DFT results

VTiO4 (space group P-42_1m, #113) by MACE-MPA-0 (machine-learned potential) => isotropic shear modulus μ (Hill approximation) 86.08 GPa, VRH Young's modulus 224.8 GPa, elastic stiffness constant C11 234.7 GPa, elastic stiffness constant C12 132.8 GPa, elastic stiffness constant C13 177.5 GPa, elastic stiffness constant C33 378.1 GPa
cubic perovskite SnSrO3 by LDA => isotropic shear modulus μ (Hill approximation) 101.2 GPa, VRH Young's modulus 252.4 GPa, elastic stiffness constant C11 339.5 GPa, elastic stiffness constant C12 79.32 GPa, elastic stiffness constant C44 85.56 GPa
Ga4Te2SeS (space group P3m1, #156) by PBE+D3(BJ) => isotropic shear modulus μ (Hill approximation) 17.44 GPa, VRH Young's modulus 43.78 GPa, elastic stiffness constant C11 81.12 GPa, elastic stiffness constant C12 21.28 GPa, elastic stiffness constant C13 13.91 GPa
Pb2FeLi6 (space group P-62m, #189) by MACE-MPA-0 (machine-learned potential) => isotropic shear modulus μ (Hill approximation) 8.73 GPa, VRH Young's modulus 23.52 GPa, elastic stiffness constant C11 48.39 GPa, elastic stiffness constant C12 12.21 GPa, elastic stiffness constant C13 11.11 GPa, elastic stiffness constant C33 65.27 GPa
In3GaP4 (space group P-43m) by PBE => isotropic shear modulus μ (Hill approximation) 34.89 GPa, VRH Young's modulus 88.36 GPa, elastic stiffness constant C11 94.30 GPa, elastic stiffness constant C12 47.41 GPa, elastic stiffness constant C44 45.54 GPa
NbTaN2 (space group P-6m2, #187) by MACE-MPA-0 (machine-learned potential) => isotropic shear modulus μ (Hill approximation) 174.5 GPa, VRH Young's modulus 457.5 GPa, elastic stiffness constant C11 672.0 GPa, elastic stiffness constant C12 279.0 GPa, elastic stiffness constant C13 233.7 GPa, elastic stiffness constant C33 801.4 GPa
NbSiC2 (space group P3m1, #156) by PET-OMAD-S (machine-learned potential) => isotropic shear modulus μ (Hill approximation) 69.41 GPa, VRH Young's modulus 186.3 GPa, elastic stiffness constant C11 325.6 GPa, elastic stiffness constant C12 108.0 GPa, elastic stiffness constant C13 136.1 GPa, elastic stiffness constant C33 364.4 GPa
Ga2AlN2Sb (space group P3m1) by MACE-MPA-0 (machine-learned potential) => isotropic shear modulus μ (Hill approximation) 25.92 GPa, VRH Young's modulus 68.21 GPa, elastic stiffness constant C11 158.7 GPa, elastic stiffness constant C12 76.02 GPa, elastic stiffness constant C13 9.39 GPa, elastic stiffness constant C33 93.74 GPa
Hg2SSe (space group P3m1, #156) by PET-OMat-S (machine-learned potential) => isotropic shear modulus μ (Hill approximation) 14.71 GPa, VRH Young's modulus 39.77 GPa, elastic stiffness constant C11 64.26 GPa, elastic stiffness constant C12 37.24 GPa, elastic stiffness constant C13 30.48 GPa, elastic stiffness constant C33 77.15 GPa
Zr5CN4 (space group C2/m, #12) by MACE-MPA-0 (machine-learned potential) => isotropic shear modulus μ (Hill approximation) 150.1 GPa, VRH Young's modulus 375.0 GPa, Poisson's ratio from the Hill-averaged bulk and shear moduli 0.249, polycrystalline longitudinal sound velocity 7.990 km/s, transverse sound velocity v_t of the polycrystalline aggregate 4.618 km/s, elastic Debye temperature θ_D 660.0 K
AlNiMnTa (space group F-43m, #216) by PET-OMat-S (machine-learned potential) => isotropic shear modulus μ (Hill approximation) 67.39 GPa, VRH Young's modulus 181.0 GPa, elastic stiffness constant C11 238.5 GPa, elastic stiffness constant C12 169.0 GPa, elastic stiffness constant C44 104.8 GPa, Poisson's ratio from the Hill-averaged bulk and shear moduli 0.343
BiLiO3 (space group R3c, #161) by MACE-MPA-0 (machine-learned potential) => isotropic shear modulus μ (Hill approximation) 50.32 GPa, VRH Young's modulus 124.9 GPa, elastic stiffness constant C11 143.4 GPa, elastic stiffness constant C12 41.23 GPa, elastic stiffness constant C13 50.04 GPa, elastic stiffness constant C33 155.4 GPa